Computed values

* H2 on (211)-oriented rhodium with a preadsorbed MeCp density of 2.2 × 10¹⁴ cm⁻², supercell area of 1.78 nm²: rev-vdW-DF2 (remark: an adsorbed state may be short-lived; it may split as it lands) shortest H–Rh bond length between adsorbate and surface 1.70 Å, intra-adsorbate H–H bond length 0.91 Å